Simulation summary

compound & symmetry & system & method & remark & ¹⁷O principal hyperfine coupling constant (smallest in magnitude) [MHz] & ¹⁷O A-tensor eigenvalue of intermediate magnitude [MHz] & oxygen-17 hyperfine interaction tensor eigenvalue farthest from zero [MHz] & core-polarization contribution to the ¹⁷O isotropic hyperfine coupling constant [MHz] \\
\hline
alpha-quartz SiO$_2$ & - & carbon at the oxygen position neighboring tin at the silicon position, charge -1, spin 1/2, about C1 symmetry, nucleus: O with 1 Si at 1.58 Å and 1 Sn at 1.96 Å, 3.31 Å from the atom with the most spin & DFT-HSE06 & - & -7.18 & -7.19 & -13.4 & 1.37 \\
o-HfO$_2$ & Pca2$_1$, No. 29 & native oxygen interstitial, charge -1, spin 1/2, about C1 symmetry, nucleus: O with 3 Hf at 2.05 to 2.14 Å, 2.48 Å from the atom with the most spin & DFT-HSE06 & this charge is never the stable one; the electron may be partly the host's own & -0.95 & -1.07 & -16.5 & 4.14 \\
InGaZnO$_4$ & P2/m, No. 10 & silicon at the gallium position neighboring a vacancy on the zinc sublattice, Ga and Zn ordered in rows, charge 0, spin 1/2, about C1 symmetry, nucleus: O with 2 Ga at 1.87 to 2.18 Å and 2 Zn at 2.01 to 2.03 Å, 2.54 Å from the atom with the most spin & DFT-HSE06 & this charge is never the stable one & 0.68 & 0.90 & -39.5 & 11.1 \\
β-Ga$_2$O$_3$ & C2/m, No. 12 & vacancy on the gallium sublattice, charge +2, spin 3/2, on the Ga site with 4 O at a mean 1.84 Å, about C1 symmetry, nucleus: O with 1 O at 1.31 Å and 2 Ga at 2.01 to 2.22 Å, 5.48 Å from the atom with the most spin & DFT-HSE06 & a lower, rearranged state exists; the state is in doubt; the ground state is unsure & 7.85 & 9.75 & -54.0 & 17.1 \\
monoclinic ZrO2 & P21/c & N on O's site next to interstitial H, charge +1, spin 1/2, on the O site with 3 Zr at a mean 2.09 Å, about C1 symmetry, nucleus: O with 3 Zr at 2.05 to 2.20 Å, 2.64 Å from the atom with the most spin & DFT-HSE06 & this charge is never the stable one & -7.40 & -7.73 & -39.8 & 8.92 \\
sapphire (Al$_2$O$_3$) & - & vacancy on the oxygen sublattice, charge +1, spin 1/2, about C2 symmetry, nucleus: O with 4 Al at 1.83 to 2.02 Å, 3.48 Å from the atom with the most spin, mean of 2 alike & DFT-HSE06 & - & -9.16 & -9.19 & -16.2 & 1.53 \\
HfZrO$_4$ & Pc, No. 7 & vacancy on the oxygen sublattice neighboring a vacancy on the zirconium sublattice, polar orthorhombic phase, Hf and Zr in alternate (001) planes, charge -3, spin 1/2, on the O site with 1 Hf and 2 Zr at a mean 2.11 Å, about C1 symmetry, nucleus: O with 1 Zr at 1.92 Å and 1 Hf at 2.00 Å, 4.85 Å from the atom with the most spin & DFT-HSE06 & - & -7.93 & -8.08 & -12.1 & 0.89 \\
wurtzite ZnO & P6$_3$mc, No. 186 & nitrogen at the oxygen position, charge +1, spin 1, about C1 symmetry, nucleus: O with 4 Zn at 1.96 to 1.98 Å, 3.14 Å from the atom with the most spin & DFT-HSE06 & this charge is never the stable one & 0.39 & 0.56 & -8.80 & 2.44 \\